At the HSE06 hybrid DFT level, the complex formed by N at the O position and an O vacancy (N_{O}–V_{O}) in ZnO (charge +2, spin 1/2, about Cs symmetry, nucleus: Zn with 1 N at 1.88 Å and 2 O at 1.89 Å, 1.88 Å from the atom with the most spin) (remark: the isotropic part lacks core polarization) shows an isotropic hyperfine coupling constant of ⁶⁷Zn of -36.5 MHz and a ⁶⁷Zn dipolar hyperfine coupling T (A∥ = a_iso + 2T) of -3.38 MHz.

According to r²SCAN ΔSCF on r²SCAN+rVV10 geometries, a surface Co atom (bonded to 7 Si, and to C of the adsorbate; 0.2 Å below the adsorbate-free surface's top heavy atom) beside intact adsorbed Mo(CO)6 on bare CoSi2(111), ending in a Si-Co-Si trilayer (coverage 0.91 per nm²) (remark: its lab check passed, but had no case like this; its calibration, in a metal, may not carry over; at best metastable, as a reacted form is lower) has a Co 2p3/2 core-level binding energy relative to E_F (calibrated against one experimental peak) of 778.98 eV.

At the RPBE ΔSCF on r²SCAN+rVV10 geometries level, a B atom (in B2H5; bonded to 3 H and B, and to 2 Rh of the surface; one of 2 alike) of reacted B2H6 (split into B2H5 (on Rh) and H (on Rh)) on bare Rh(111) surface (coverage 1.01 per nm²) (remark: its lab check passed, but had no case like this; other products may be lower) shows a B 1s core-level binding energy relative to E_F (calibrated against one experimental peak) of 189.31 eV.

According to transition-state theory on r²SCAN+rVV10, the reaction H* + H* → H2(g) (recombinative desorption) at neighbouring atoms of two dimers in one row (Ge-H and Ge-H) on hydrogen-passivated germanium (001) 2×1 surface at +1.5% strain parallel to the surface (2.64 nm² cell) (remark: this method missed its lab check on barriers) has a log10 of the rate constant in s⁻¹ at 300 °C of -0.9, a log10 of the rate constant in s⁻¹ at 400 °C of 1.2 and a log10 of the rate constant in s⁻¹ at 500 °C of 2.8.

At the scalar-relativistic MP2 level, an isolated system of one neutral zinc atom and one neutral tellurium atom (lowest electronic state found, relative to the separate atoms) (remark: not checked against measurements) shows a two-body interaction energy at 2.2 Å separation of -0.923 eV and a two-body interaction energy at 2.4 Å separation of -0.980 eV.

At the scalar-relativistic r²SCAN level, an isolated system of one neutral titanium atom and one neutral yttrium atom (lowest electronic state found, spin-unrestricted) (remark: spin-contaminated, so the true ground state's may differ) shows a net number of unpaired electrons at 2.2 Å of 5.

According to r²SCAN+rVV10, polar orthorhombic (Pca21) HfO2 ((101) film at -2% biaxial strain, uniform polarization reversal with oxygen crossing the cation planes, through Pbcm) has a volume per cation site (TS) of 31.79 Å^3 and a calculated VBM–CBM gap (at the transition state) of 4.98 eV.

At the DFT (PBEsol) level, MgPd5P (P4/mmm) (remark: not checked against measurements) shows a total Fermi surface area, summed over both spins of 17.0 Å⁻², a v_F (Fermi-surface average) of 6.05 ×10⁵ m/s and a Fermi-level DOS per atom of 0.298 states/(eV atom).